Calculated properties

* a 6-atom In cluster on Ru(0001), with a quarter layer of O in hcp hollows (2×2), lowest form found, unreacted with the surface: r2SCAN+rVV10 (remark: this method missed its lab check; a larger cell may hold a lower, longer shape; the slab's magnetism may be an artefact) binding energy per atom against isolated adatoms (positive if bound) 0.09 eV, energy to detach one atom as an isolated adatom 0.09 eV, binding energy per atom against free atoms (positive if bound) 3.23 eV, energy to split into adsorbed clusters of 4 and 2 atoms 0.04 eV, energy to split into adsorbed clusters of 3 and 3 atoms -0.08 eV
* Pt4 on S-deficient monolayer MoS2 (freestanding, one S vacancy per 16 top S sites), lowest-lying isomer found, unreacted with the support: HSE06+D3(BJ)//r2SCAN+rVV10 (remark: the same calculation in r2SCAN+rVV10 missed its lab check; each separated part has a vacancy of its own) binding energy per atom against isolated adatoms (positive if bound) -1.45 eV, energy to split into adsorbed clusters of 2 and 2 atoms -0.68 eV
* a 2-atom Ru cluster on hydroxylated α-Al2O3(0001), with 15.3 bridging OH per nm², lowest form found, unreacted with the surface: r2SCAN+rVV10 (remark: this method missed its lab check; rests on an intact structure that is metastable against reacting with the surface) binding energy per atom against isolated adatoms (positive if bound) 1.30 eV, energy to detach one atom as an isolated adatom 2.60 eV
* a 6-atom Sn cluster on bare Si(100), with buckled dimers (p(2×2)), lowest form found, unreacted with the surface: GGA-PBEsol (remark: the same calculation in r2SCAN+rVV10 missed its lab check; may include a change of the surface itself; a larger cell may hold a lower, longer shape; the flat form isn't level) binding energy per atom against isolated adatoms (positive if bound) 0.32 eV, energy to detach one atom as an isolated adatom -0.05 eV
* 6-atom tin nucleus on α-cristobalite SiO2(101) bearing 4.9 single (non-geminal) silanols per nm², lowest-lying isomer found, unreacted with the support: r2SCAN+rVV10 (remark: this method missed its lab check) binding energy per atom against isolated adatoms (positive if bound) 2.01 eV, energy to detach one atom as an isolated adatom 2.87 eV, binding energy per atom against free atoms (positive if bound) 2.78 eV, energy to split into adsorbed clusters of 4 and 2 atoms 3.55 eV, energy to split into adsorbed clusters of 3 and 3 atoms 4.49 eV
* cluster of 3 Al atoms on the bare TiN(100) surface, lowest-lying isomer found, unreacted with the support: RPBE (remark: the same calculation in r2SCAN+rVV10 missed its lab check) binding energy per atom against isolated adatoms (positive if bound) 0.45 eV, energy to detach one atom as an isolated adatom 0.57 eV, energy per atom relative to the bulk metal 0.61 eV, binding energy per atom against free atoms (positive if bound) 2.55 eV
* adsorbed gold cluster of 4 atoms on the clean Ta-terminated θ-TaN(0001) surface, lowest-lying isomer found, unreacted with the support: RPBE (remark: the same calculation in r2SCAN+rVV10 missed its lab check) binding energy per atom against isolated adatoms (positive if bound) -0.13 eV, energy to detach one atom as an isolated adatom -0.26 eV, energy per atom relative to the bulk metal -1.03 eV, binding energy per atom against free atoms (positive if bound) 3.48 eV, energy to split into adsorbed clusters of 2 and 2 atoms -0.25 eV
* a 3-atom Ti cluster on Cu(111), lowest form found, unreacted with the surface: r2SCAN+rVV10 (remark: this method missed its lab check) binding energy per atom against isolated adatoms (positive if bound) 0.44 eV, energy to detach one atom as an isolated adatom 1.04 eV, energy per atom relative to the bulk metal 1.04 eV, binding energy per atom against free atoms (positive if bound) 3.84 eV
* cluster of 2 Sb atoms on the bare GaN(10-10) surface, lowest-lying isomer found, unreacted with the support: r2SCAN+rVV10 (remark: this method missed its lab check) binding energy per atom against isolated adatoms (positive if bound) 0.73 eV, energy to detach one atom as an isolated adatom 1.46 eV, binding energy per atom against free atoms (positive if bound) 3.09 eV